Q: What does HSE06 give for the (110) face of Au7Ag2In2 (C2/m, monoclinic) (t_film = 18.6 Å)?
A: The calculated energy band gap is 0.0 eV.

Task: estimate the LDA result for the (010) face of InAl3P3As (Cm, monoclinic) (t_film = 6.0 Å).
Answer: calculated energy band gap 0.5 eV

Task: estimate the N12-SX result for the (110) face of NiTaO4 (I4_1md, tetragonal) (t_film = 4.6 Å).
Answer: calculated energy band gap 3.1 eV

Task: estimate the r²SCAN+SOC result for Hf2NbCN2 (I4mm, tetragonal).
Answer: calculated energy band gap 0.0 eV

Task: estimate the HSE06+D3 result for Hf3Zr2S4Se6 (Cm, monoclinic).
Answer: calculated energy band gap 1.3 eV

Task: estimate the HSE06 result for the (010) face of Cd2OS (Cm, monoclinic) (t_film = 3.9 Å).
Answer: calculated energy band gap 3.0 eV

Q: What does PBEsol give for the (010) surface of FrLi2As (Pmmn) (14.1 Å film)?
A: The calculated energy band gap is 0.6 eV.

Task: estimate the HSE06 result for a slab cut parallel to the (10-10) plane of YNb2B6 (~14 Å thick ({11-20} of the parent hexagonal lattice)).
Answer: calculated energy band gap 0.0 eV

Q: What does PBEsol give for the (100) face of SrHg2In2 (I4/mmm, tetragonal) (t_film = 9.1 Å)?
A: The calculated energy band gap is 0.0 eV.

Task: estimate the HSE06 result for La2Fe2O3S2 (I4/mmm, tetragonal) (remark: doubtful).
Answer: calculated energy band gap 1.1 eV

Task: estimate the HSE06 result for the (10-11) face of Co2AgSn4 (R-3m, rhombohedral) (t_film = 10.7 Å).
Answer: calculated energy band gap 0.0 eV

Task: estimate the r2SCAN result for Ti4Ru3 (R-3, rhombohedral).
Answer: calculated energy band gap 0.0 eV

Task: estimate the HSE06 result for the (001) face of Rh2Ni3 (Immm, orthorhombic) (t_film = 6.4 Å).
Answer: calculated energy band gap 0.0 eV

Task: estimate the r²SCAN+rVV10 result for ZnInAsTe (R3m).
Answer: calculated energy band gap 0.7 eV

Task: estimate the HSE06 result for the (010) face of Cd3O2S (Cc, monoclinic) (t_film = 11.3 Å).
Answer: calculated energy band gap 1.7 eV

In experiments on bulk KO3I (P1), the optical gap is 4.02 eV (single crystal, 298 K, optical absorption edge).
Q: What does vdW-DF2 give for the (010) face of KO3I (P2_1/m, monoclinic) (t_film = 6.4 Å)?
A: The calculated energy band gap is 3.8 eV.

Q: What does r2SCAN give for the (11-20) surface of CaMgAu2 (R-3m) (11.6 Å film)?
A: The calculated energy band gap is 0.0 eV.

Q: What does HSE06 give for In4Bi3Sb (I4mm, tetragonal)?
A: The calculated energy band gap is 0.0 eV.

Q: What does r2SCAN give for the (110) face of TaRh2Al (P4/mmm, tetragonal) (t_film = 6.1 Å)?
A: The calculated energy band gap is 0.0 eV.

Measurements on Sb2O3 (Pccn) find an optical gap of 3.3 eV (orthorhombic).
Task: estimate the PBEsol result for orthorhombic antimony(III) oxide (Pccn, orthorhombic).
Answer: calculated energy band gap 1.8 eV

Q: What does HISS+SOC give for SrPtO3 (Cmcm)?
A: The calculated energy band gap is 3.8 eV.

Task: estimate the HSEsol result for FeGeOSe (Pca2_1, orthorhombic) (remark: not the ground state).
Answer: calculated energy band gap 1.4 eV

Task: estimate the HSE06 result for Ba5Ca (P4/mmm).
Answer: calculated energy band gap 0.0 eV

Task: estimate the HSE06 result for YLuSc2InN5 (C2, monoclinic).
Answer: calculated energy band gap 1.9 eV

Q: What does HSE06 give for BaIrIn2 (Cmcm, orthorhombic)?
A: The calculated energy band gap is 0.0 eV.

Q: What does HSE06 give for the (100) face of RhAg8 (I4/mmm, tetragonal) (t_film = 8.5 Å)?
A: The calculated energy band gap is 0.0 eV.

Q: What does PBEsol give for the (001) face of tin sesquiselenide (Pnma, orthorhombic) (t_film = 21.4 Å)?
A: The calculated energy band gap is 0.4 eV.

Task: estimate the HISS result for the (100) face of Ag2InBS4 (I-4, tetragonal) (t_film = 5.5 Å).
Answer: calculated energy band gap 2.5 eV

In the lab, bulk Ta2Ni (C16, I4/mcm) shows a band gap of 0 eV (a metal, no gap).
Q: What does HSE06 give for the (100) surface of CuAl2-type Ta2Ni (I4/mcm) (9.2 Å film)?
A: The calculated energy band gap is 0.0 eV.

Task: estimate the HSE12s result for the (110) surface of Ba4PtAg2 (C2/m) (9.0 Å film).
Answer: calculated energy band gap 0.0 eV

Q: What does HSE12 give for KFeMo2O8 (P-3m1, trigonal)?
A: The calculated energy band gap is 4.3 eV.

Task: estimate the LDA result for the (110) face of La4YSe5 (I4/mmm, tetragonal) (t_film = 8.9 Å).
Answer: calculated energy band gap 0.0 eV